Computed values

Task: estimate the PBEsol result for Cs2LiInCl6 (P4/mmm).
Answer: harmonic mean of the directional hole effective masses 1.742 m₀